1. MgFeRh2 in No. 225: r2SCAN ħω_p 4.95 eV, rms band velocity at the Fermi level 5.37 ×10⁵ m/s, resistivity–mean free path product (ρλ) 12.9 ×10⁻¹⁶ Ω m², transport spin polarisation 49 %
2. BiZrSi2O8 in I-4m2: r2SCAN visible light transmission (VLT) through a 10 nm film 84 %, spectral width of the hyperbolic regime 0.93 eV, interband ε_2 averaged over 800–2500 nm 0.06